First-principles data

InGaZnO4 (amorphous), Ga atom (bonded to 4 O; 3.90 Å from the defect) at an O vacancy holding one H (charge +1; as H on metal; the missing O was bonded to 2 Ga and 1 Zn; nearest metals Ga at 1.8 Å, Zn at 1.8 Å, Ga at 2.9 Å, Zn at 3.8 Å and Ga at 3.9 Å) by r2SCAN meta-GGA (remark: not checked against measurements; a learned potential made the glass; without the cell's charged background, about 0.2 eV higher per unit of positive charge; with the core hole its sign may differ) -> initial-state Ga 1s binding-energy shift (relative to its element's mean in the defect-free film) -0.04 eV, initial-state Ga 1s binding-energy shift (relative to the same atom without the defect) -0.01 eV